Computed values

hydroxylated α-cristobalite SiO₂(101) (single silanols, 4.9 OH/nm²), band of the O-H stretch of hydrogen-bonded OH bonded to Si (one mode per cell) at the reacting site after the step Zn-O-H* + Hf(NMe2)4 → Zn-O-Hf(NMe2)3* + HNMe2 (earlier: ZnMe2 binds at O-H and loses Me as CH4, then H2O replaces the grafted group's Me with OH, releasing CH4), 1.6 nm² surface cell / DFT (PBEsol) (remark: not checked against measurements; the product may have lower forms) / per-cell infrared absorption intensity for light polarized normal to the surface 1100 km/mol
β-Si₃N₄(0001) with surface densities of 6.0 nm⁻² for NH₂ and 6.0 nm⁻² for NH, band of the antisymmetric Si-O stretch of O bonded to C and Si (mixed with the skeletal bend at Si bonded to C, N and two O; one mode per cell) at the reacting site after the step N-H* + Si(nPr)(OMe)3 → N-Si(nPr)(OMe)2* + MeOH, 1.5 nm² surface cell / r2SCAN+rVV10 (remark: not checked against measurements; the product may have lower forms) / per-cell infrared absorption intensity for light polarized normal to the surface 10 km/mol
hydroxylated α-Al₂O₃(0001) (15.3 bridging OH/nm²), band of the Hf-O stretch of O bonded to two Al and Hf (mixed with the Al-O stretch of O bonded to two Al and Hf; one mode per cell) at the reacting site after the step O-H* + HfCl4 → O-HfCl3* + HCl, 1.4 nm² surface cell / DFT (PBEsol) (remark: not checked against measurements; the product may have lower forms) / per-cell infrared absorption intensity for light polarized normal to the surface 100 km/mol
Ge(100)-(2×1)-H phase with all dimers doubly occupied as H–Ge–Ge–H, band of the scissor of CH2 bonded to C and N (mixed with the antisymmetric deformation of CH3 bonded to N; one mode per cell) at the reacting site after the step Ge-H* + Hf(NEtMe)4 → Ge-NEtMe* + HfH(NEtMe)3, 1.3 nm² surface cell / rev-vdW-DF2 (remark: not checked against measurements; the product may have lower forms) / per-cell infrared absorption intensity for light polarized normal to the surface 0.0 km/mol
(2×1) Si(001) with H termination everywhere else, band of the rock of GeH3 bonded to Sn (2 modes per cell) at the reacting site after the step Ge2H6(g) → GeH3* + GeH3* (at the two atoms of one dimer (bare Si and bare Sn)), 2.4 nm² surface cell / DFT (PBEsol) (remark: not checked against measurements; the product may have lower forms; rough, from few k-points) / IR band intensity per simulation cell (sum over both field directions parallel to the surface) 23 km/mol
Ru(0001), with a quarter layer of O in hcp hollows (2×2), band of the rock of CH3 bonded to Pt (6 modes per cell) at the reacting site after the step Pt(MeCp)Me3 → C9H15Pt* + H* (Pt(MeCp)Me3 dissociates at a C-H bond of the ring's methyl), 1.0 nm² cell / r2SCAN+rVV10 (remark: not checked against measurements; the product may have lower forms) / per-cell infrared absorption intensity for light polarized normal to the surface 10 km/mol
bare (111)-oriented Rh, band of the bend of CH bonded to two C and Co (the 2nd highest in wavenumber of 6 such; one mode per cell) at the reacting site after the step CoCp(CO)2 → Co(C5H5)(CO)* + CO*, 1.0 nm² surface cell / DFT (PBEsol) (remark: not checked against measurements; the product may have lower forms) / per-cell infrared absorption intensity for light polarized normal to the surface 0.0 km/mol
bare monoclinic HfO₂ (-111) slab, band of the Hf-F stretch of F bonded to Hf and Mo (mixed with the symmetric Mo-F stretch of F bonded to Hf and Mo; the highest in wavenumber of 3 such; one mode per cell) at the reacting site after the step MoF6 → MoF5* + F*, 1.3 nm² surface cell / DFT (PBEsol) (remark: not checked against measurements; other bonds also changed, which the equation doesn't show; the product may have lower forms; rough, from few k-points) / IR band intensity per simulation cell (sum over both field directions parallel to the surface) 5.2 km/mol
hydroxylated monoclinic ZrO₂(001) slab carrying 7.5 bridging OH groups per square nanometer, band of the O-H stretch of weakly hydrogen-bonded OH bonded to two Zr (one mode per cell) at the reacting site after the step O-H* + MoO2Cl2 → O-MoO2Cl* + HCl, 1.1 nm² surface cell / r2SCAN+rVV10 (remark: not checked against measurements; the product may have lower forms) / per-cell infrared absorption intensity for light polarized normal to the surface 36 km/mol
bare (110)-oriented Mo, band of the wag of CH2 bonded to two Mo and O (one mode per cell) at the reacting site after the step OMe* → H2C=O* + H* (earlier: OMe is adsorbed alone), 1.1 nm² surface cell / rev-vdW-DF2 (remark: not checked against measurements; the product may have lower forms) / per-cell infrared absorption intensity for light polarized normal to the surface 0.2 km/mol
GaN(0001) with NH₃ on one quarter of the topmost Ga atoms and NH₂ on all the others, band of the N-H stretch of hydrogen-bonded NH3 bonded to Ga (mixed with the N-H stretch of hydrogen-bonded NH2 bonded to Ga; the highest in wavenumber of 3 such; 3 modes per cell), 1.0 nm² surface cell / DFT (PBEsol) (remark: not checked against measurements; the slab has an unscreened polarization field) / per-cell infrared absorption intensity for light polarized normal to the surface 0.4 km/mol
a-InGaZnO₄ (6.9 OH/nm²), band of the symmetric C-H stretch of CH3 bonded to C (3 modes per cell) at the reacting site before the step O-H* + O-SiH2(NHtBu)* → (O)2SiH2* + tBuNH2 (earlier: SiH2(NHtBu)2 binds at O-H and loses NHtBu as tBuNH2), 1.2 nm² surface cell / r2SCAN+rVV10 (remark: not checked against measurements; one small patch, and a learned potential made the glass) / per-cell infrared absorption intensity for light polarized normal to the surface 11 km/mol
hydroxylated h-La₂O₃(0001) (10.0 OH nm⁻²), band of the bend of OH bonded to three La (mixed with the bend of OH bonded to Hf and two La; the 2nd highest in wavenumber of 3 such; 2 modes per cell) at the reacting site after the step O-H* + HfCl4 → O-HfCl3* + HCl, 1.2 nm² surface cell / DFT (PBEsol) (remark: not checked against measurements; one of several forms of this termination; the product may have lower forms; rough, from few k-points) / IR band intensity per simulation cell (sum over both field directions parallel to the surface) 150 km/mol